* monoclinic Ba₂SrPbTi₄O₁₂ (space group Cm): PBEsol mixing enthalpy with respect to Cm BaSrTi₂O₆ and Cm BaPbTi₂O₆ 0.386 meV per atom